MACE-MPA-0 (machine-learned potential) predicts that CaPbHf2O6 (space group P4/mmm) has a lowest optical phonon at the zone centre (negative if imaginary) of -139.4 cm⁻¹. PBEsol gives TaAlBa2O6 (space group P4/mmm) (-2% biaxial strain parallel to (001)) a lowest optical phonon at the zone centre (negative if imaginary) of 107.6 cm⁻¹ and a mean electronic relative permittivity of 4.962. MACE-MPA-0 (machine-learned potential) gives BaSrTa2O6 (space group Amm2) a lowest optical phonon at the zone centre (negative if imaginary) of 65.57 cm⁻¹. MACE-MPA-0 (machine-learned potential) predicts that YSi2NbO8 (space group I-4m2) has a lowest optical phonon at the zone centre (negative if imaginary) of 127.4 cm⁻¹. PET-MAD-S 1.6 (machine-learned potential) predicts that YLa (space group P-6m2) (at 4 GPa) has a lowest optical phonon at the zone centre (negative if imaginary) of 62.18 cm⁻¹. PBEsol predicts that a two-dimensional crystal of H2CdO2 (both in-plane lattice constants changed by +2%) has a lowest optical phonon at the zone centre (negative if imaginary) of 212.4 cm⁻¹. PET-OMat-S (machine-learned potential) predicts that Fe2BiTiO6 (space group R3) (remark: not the ground state) has a lowest optical phonon at the zone centre (negative if imaginary) of 107.4 cm⁻¹. MACE-MPA-0 (machine-learned potential) gives KMo2S6 (space group Fd-3m) a lowest optical phonon at the zone centre (negative if imaginary) of -112.0 cm⁻¹. PBE predicts that PbHg2S2Se (space group I-4m2) has a lowest optical phonon at the zone centre (negative if imaginary) of 11.25 cm⁻¹. PBEsol predicts that WO3 (space group Pm-3m) has a lowest optical phonon at the zone centre (negative if imaginary) of -257.0 cm⁻¹. PET-MAD-S 1.6 (machine-learned potential) gives Cd3SeTe2 (space group P3m1) (at 1.5 GPa) a lowest optical phonon at the zone centre (negative if imaginary) of 24.84 cm⁻¹. LDA predicts that Cu7Ni (space group C2/m) has a lowest optical phonon at the zone centre (negative if imaginary) of 130.3 cm⁻¹.